First-principles data

Q: What does r2SCAN ΔSCF give for an O atom (neighbours Zn at 1.91 Å (which has 4 O), Zn at 1.97 Å (4 O), In at 2.11 Å (6 O)) in amorphous InGaZnO4 of low density (5.24 g/cm³) (defect-free, quenched sample 3) (remark: not checked against measurements; a learned potential made the glass)?
A: The core-level O 1s binding-energy shift (relative to its element's mean in the defect-free film) is -0.76 eV.

Task: estimate the PBEsol ΔSCF on HSE06 geometries result for an O atom (bonded to 1 Al at 1.72 Å, 1 Zn at 1.87 Å and 1 In at 2.08 Å; 3.1 Å from the defect's centre; 2.0 Å into the amorphous InGaZnO4 from the interface) at an O vacancy with added 2 F (charge 0; 0.5 Å into the amorphous Al2O3 from the interface) in a stack of amorphous Al2O3 on amorphous InGaZnO4 (remark: atoms' shifts narrowly missed their lab check; one small model of the interface; includes a wider rearrangement of the stack; atoms move off their sites).
Answer: core-level O 1s binding-energy shift (relative to the same atom without the defect) 0.97 eV, initial-state part of the O 1s shift (relative to the same atom without the defect) 0.90 eV and final-state (screening) part of the O 1s shift (relative to the same atom without the defect) 0.07 eV

Q: What does PBEsol ΔSCF on r2SCAN geometries give for the (P<sub>Si</sub>–O<sub>i</sub>) defect complex in β-N<sub>4</sub>Si<sub>3</sub> (charge -1, atom: O with 1 P at 1.49 Å, part of the defect) (remark: such values missed their lab check)?
A: The core-level O 1s binding-energy shift (relative to O on N's site at charge +1) is -4.39 eV.

Q: What does HSE06 ΔSCF on r2SCAN+rVV10 geometries give for an O atom (in OH; bonded to H, and to C of the surface; donating an H bond to O) of reacted O3 (split into CH3O (with CH3 from the slab, with no bond to the surface) and O2 (on C and Si)) on CH<sub>3</sub>-terminated amorphous SiO<sub>2</sub> (4.1 Si-CH<sub>3</sub> nm⁻²) (areal coverage of 0.69 per square nanometer) (remark: not checked against measurements; one small patch, and a learned potential made the glass; other products may be lower)?
A: The core-level O 1s binding-energy shift (relative to O bonded to O in gaseous O3) is -3.53 eV.

Task: estimate the HSE06 ΔSCF on r2SCAN geometries result for the (F<sub>O</sub>–H<sub>i</sub>) defect complex in HfO<sub>4</sub>Zr in Pc, no. 7 (polar orthorhombic phase, Hf and Zr in alternate (001) planes, charge -2, on the O site with 2 Zr at 2.04 to 2.16 Å and 1 Hf at 2.13 Å, atom: O with 2 Hf at 2.05 to 2.14 Å and 2 Zr at 2.06 to 2.88 Å, 2.7 Å from the defect) (remark: such values missed their lab check).
Answer: core-level O 1s binding-energy shift (relative to the same site in the perfect crystal) -0.70 eV and core-level O 1s binding-energy shift (relative to the mean over O's sites in the perfect crystal) -0.47 eV

Task: estimate the r2SCAN ΔSCF result for Pb<sub>In</sub> in c-In<sub>2</sub>O<sub>3</sub> (charge +1, on the In site with 6 O at 2.13 to 2.23 Å, atom: O with 1 Pb at 2.14 Å and 3 In at 2.21 to 2.26 Å, 2.1 Å from the defect) (remark: such values missed their lab check).
Answer: core-level O 1s binding-energy shift (relative to the perfect crystal) 0.62 eV, initial-state part of the O 1s shift (relative to the perfect crystal) 0.85 eV and final-state (screening) part of the O 1s shift (relative to the perfect crystal) -0.23 eV

Task: estimate the PBEsol ΔSCF on r2SCAN geometries result for Ti<sub>i</sub> in monoclinic HfO<sub>2</sub> in P2<sub>1</sub>/c, no. 14 (charge +2, atom: O with 1 Ti at 1.93 Å and 3 Hf at 2.16 to 2.25 Å, 1.9 Å from the defect) (remark: such values missed their lab check; the ground state's spin is unsure).
Answer: core-level O 1s binding-energy shift (relative to the same site in the perfect crystal) 1.06 eV and core-level O 1s binding-energy shift (relative to the mean over O's sites in the perfect crystal) 0.82 eV

Q: What does LAK ΔSCF on r2SCAN geometries give for an O atom (neighbours Ga at 1.83 Å (which has 4 O), Ga at 1.92 Å (5 O), Ga at 1.93 Å (4 O)) in Ga<sub>2</sub>O<sub>3</sub> in the amorphous phase (non-defective cell, melt-quench realization 2) (remark: not checked against measurements; a learned potential made the glass)?
A: The core-level O 1s binding-energy shift (relative to its element's mean in the defect-free film) is 0.23 eV.